First-principles data

| compound | case | functional | remark | result |
|---|---|---|---|---|
| amorphous HfO2 with 6.7 OH per nm² | surface Hf atom (bonded to 6 O, and to O of the adsorbate; 3.0 Å below the adsorbate-free surface's top heavy atom) beside intact adsorbed MeOH, coverage 0.84 per nm² | r²SCAN ΔSCF on r²SCAN+rVV10 geometries | its lab check passed, but had no case like this; one small patch, and a learned potential made the glass; less sure for a transition metal in a compound | hafnium 4f7/2 core-electron binding energy shift (ΔCEBE) from the same level in the substrate 0.40 eV; Hf 4f7/2 initial-state shift vs. the substrate line 0.25 eV; final-state component of the Hf 4f7/2 CLS (referenced to the substrate line) 0.15 eV |
| dried amorphous SiO2, with strained, exposed Si and 1.4 free OH per nm² | Hf atom (in Br3Hf; bonded to 3 Br, and to 2 O of the surface) of reacted HfBr4 (split into Br3Hf (on O and Si) and Br (on Si)), coverage 0.69 per nm² | r²SCAN ΔSCF on r²SCAN+rVV10 geometries | not checked against measurements; one small patch, and a learned potential made the glass; the surface is metastable, as it has a lower form; other products may be lower; less sure for a transition metal in a compound | Hf 4f7/2 binding energy shift relative to Hf bonded to 4 Br in gas-phase HfBr4 -1.09 eV; Hf 4f7/2 CLS in the initial-state approximation, relative to Hf bonded to 4 Br in an isolated HfBr4 molecule -0.65 eV; screening term in ΔE_B(Hf 4f7/2) relative to Hf bound to 4 Br in HfBr4(g) -0.44 eV |